When Ni2Ti3O8 (C2/m) is calculated with PBEsol, the volume is 10.3 A^3/atom.